Calculated properties

Q: What does r²SCAN+rVV10 give for YCu5O4 (space group C2/c)?
A: The theoretical density is 6.03 g/cm^3, the E_compound − E_competing phases is 48 meV atom⁻¹ and the crystal binding energy relative to isolated atoms is 4.97 eV/atom.

Task: estimate the DFT (r2SCAN) result for K4BN2Cl (space group P2_1/m).
Answer: net magnetization 0.0 μB per atom